Simulation summary

- pristine Ir(111), surface Ir atom (bonded to 9 Ir, and to Cl of the adsorbate; level with the adsorbate-free surface's top heavy atom; one of 3 alike) beside the adsorbed product of the step HfCl4 → HfCl3* + Cl*, adsorption density 0.98 nm⁻²: RPBE ΔSCF on r2SCAN+rVV10 geometries (remark: its lab check passed, but had no case like this; the product may have lower forms) core-level Ir 4f7/2 binding energy (from the Fermi level, calibrated to one measured line) 60.42 eV, core-level Ir 4f7/2 binding-energy shift (relative to the substrate's own line) -0.39 eV